| Compound | Case | Functional | Remark | Result |
|---|---|---|---|---|
| ScGa3 contact to 3C-SiC(001) | - | DFT (r2SCAN) | - | interfacial energy σ 1.71 J/m^2 |
| a-La0.7Sr0.3O1.35/4H-SiC interface | - | r2SCAN with hybrid band edges | a learned potential made the glass; this method failed a lab check: barrier for electrons | CBO (La0.7Sr0.3O1.35 relative to 4H-SiC) -0.327 eV |
| bilayer with MoxW1−xS2 (x = 0.25) on top of WTeSe | - | r2SCAN+rVV10 with HSE06 band edges | this method failed a lab check: barrier for holes | VBO (WTeSe − Mo0.25W0.75S2) 0.568 eV |
| 1L tungsten diselenide contacted by tin(100) | - | r2SCAN+rVV10 | - | unrelaxed interfacial cleavage energy 0.388 J/m^2; interlayer distance 3.408 Å; WF of the contact 4.238 eV; sheet-induced vacuum level shift 0.124 eV |
| amorphous SiO2/largely crystalline HfO2 with an oxide layer of 50% In and 50% La, at 10.9×10¹⁴ cations/cm² | - | r2SCAN with HSE06's opening | a learned potential made the glass; this method failed its lab check | theoretical slab energy gap (Ec − Ev) 4.141 eV |
| PtSSe on SiH | - | r2SCAN+rVV10 | - | interlayer binding energy per unit area 8.91 meV Å⁻²; interlayer distance 2.765 Å; interfacial dipole step ΔV 0.05 eV |
| Pt impurity at the Ti site of the TiSi(010)/Si(110) heterointerface | sheet concentration of 1.59×10¹⁴ atoms/cm² | hybrid DFT (HSE06) | another sort of site lies lower; a nearly equal site gives another shift; an idealized interface; the same calculation in r2SCAN failed its lab check | ΦBn 0.41 eV; hole barrier height 0.74 eV |
| Fm-3m cobalt(100) on Cmce Bi2TeO6(010) | - | r2SCAN+rVV10 with HSE06 band edges | this method failed a lab check: a barrier's change between two metals on one substrate | electron barrier height 0.21 eV; hole barrier height 2.75 eV |
| Pt(001) on Pb-ended PbTiO3(100) (tetragonal perovskite structure) | - | r2SCAN+rVV10 | - | interfacial distance 2.21 Å |
| baddeleyite-structured zirconia(111) covered by CuZn(110) | - | r2SCAN+rVV10 | this method failed a lab check: a work of adhesion's change between two substrates | separation work 0.92 J/m^2; work of adhesion Wad (at most 2γ_metal) 0.92 J/m^2; wetting angle 116 ° |
| zinc fluoride (110) covered by CuAu(101) | - | r2SCAN+rVV10 with HSE06 band edges | - | electron barrier height 1.44 eV |
| In0.125Al0.875As/Ge on Ge(110) | - | HSE06 with spin–orbit coupling | - | VBO (In0.125Al0.875As − Ge) -1.058 eV; theoretical band gap Eg of In0.125Al0.875As 1.811 eV; theoretical band gap Eg of Ge 0.716 eV |